DFT results

Crystal	System	Functional	Remark	Result
clean rutile TiO₂(110) surface	S atom (in SH; bonded to H, and to Ti of the surface; accepting an H bond from O) of the adsorbed product of the step H2S → SH* + H* (H2S dissociates at a bond to H), coverage 0.87 × 10¹⁴ cm⁻²	HSE06 ΔSCF on r2SCAN+rVV10 geometries	not checked against measurements; the product may have lower forms	ΔEB(S 2p3/2) relative to S bound to 2 H in H₂S(g) -2.69 eV
α-cristobalite SiO₂(101) surface with 4.9 single silanol groups per nm²	S atom (in HMnS; bonded to H and Mn; accepting an H bond from O) of the adsorbed product of the step O-Mn(EtCp)* + H2S → O-Mn(SH)* + EtCpH (earlier: Mn(EtCp)2 binds at O-H and loses EtCp as EtCpH), coverage 0.61 × 10¹⁴ cm⁻²	r2SCAN ΔSCF on r2SCAN+rVV10 geometries	not checked against measurements; the product may have lower forms	ΔEB(S 2p3/2) relative to S bound to 2 H in H₂S(g) -2.85 eV; initial-state S 2p3/2 chemical shift referenced to S bonded to 2 H atoms in the free H₂S molecule -1.15 eV; final-state effect on the S 2p3/2 core-electron binding energy shift from S bonded to 2 H in gaseous H₂S -1.70 eV
bare (100) face of TiN	S atom (bonded to C, and to Ti of the surface) of intact adsorbed COS, coverage 0.86 × 10¹⁴ cm⁻²	r2SCAN ΔSCF on r2SCAN+rVV10 geometries	not checked against measurements	S 2p3/2 binding energy shift relative to S bonded to C in gas-phase COS (work function of the adsorbate-free surface added) -6.12 eV; S 2p3/2 BE shift, initial-state part (adsorbate-free surface WF added, reference: S bonded to C in gas-phase COS) -2.45 eV; electronic relaxation part of the work-function-corrected sulfur 2p3/2 XPS shift vs. S attached to C in COS vapour (Φ of the adsorbate-free surface added) -3.67 eV
Ir(111) surface with a 1/4 ML (2×2) oxygen overlayer in fcc hollow sites	S atom (in OS; bonded to O, and to O and Ir of the surface) of reacted SOCl2 (split into ClOS (on Ir and O) and Cl (on Ir)), coverage 0.98 × 10¹⁴ cm⁻²	r2SCAN ΔSCF on r2SCAN+rVV10 geometries	not checked against measurements; other products may be lower	vacuum-referenced S 2p3/2 BE shift (WF of the adsorbate-free surface added) from S coordinated to O and 2 Cl in SOCl₂ vapor -3.31 eV; initial-state part of the S 2p3/2 shift (relative to S bonded to O and 2 Cl in gaseous SOCl2, after adding the adsorbate-free surface's work function) 0.39 eV; final-state (screening) part of the S 2p3/2 shift (relative to S bonded to O and 2 Cl in gaseous SOCl2, after adding the adsorbate-free surface's work function) -3.70 eV
fluorinated m-HfO₂(1̄11) at a coverage of 18.3 F atoms nm⁻²	S atom (in F3S, which has no bond to the surface; bonded to 3 F) of reacted SF4 (split into F3S (with no bond to the surface) and F (on Hf)), coverage 0.76 × 10¹⁴ cm⁻²	PBEsol ΔSCF on r2SCAN+rVV10 geometries	not checked against measurements; the surface is metastable, as it has a lower form; other products may be lower; less sure, as electrons probably drifted into a level that the hole pulls down	ΔEB(S 2p3/2) relative to S bound to 4 F in SF₄(g) 0.53 eV
bare TiSi₂ (001) substrate (C54 phase)	S atom (bonded to 2 Si and 2 Ti of the surface) of adsorbed atomic S, coverage 0.64 × 10¹⁴ cm⁻²	r2SCAN ΔSCF on r2SCAN+rVV10 geometries	not checked against measurements; the thin slab distorts; the surface is metastable, as it has a lower form	work-function-corrected S 2p3/2 binding energy shift vs. S with 2 bonded H neighbours in H₂S vapour (Φ of the adsorbate-free surface added) -3.97 eV; sulfur 2p3/2 chemical shift (initial-state part, relative to sulfur bonded to 2 H in H₂S vapour, after adding the work function of the surface without adsorbates) 0.29 eV; final-state (FS) term of the S 2p3/2 CLS (ref. S bound to 2 H in H₂S gas, adsorbate-free surface WF added) -4.26 eV
(101̄0)-oriented β-Si₃N₄ with surface concentrations of 4.5 × 10¹⁴ NH₂/cm² and 4.5 × 10¹⁴ NH/cm²	S atom (in SH; bonded to H, and to Si of the surface; donating an H bond to N) of the adsorbed product of the step NH2* + H2S → SH* + NH3, coverage 0.76 × 10¹⁴ cm⁻²	PBEsol ΔSCF on r2SCAN+rVV10 geometries	not checked against measurements; the product may have lower forms	ΔEB(S 2p3/2) relative to S bound to 2 H in H₂S(g) -4.12 eV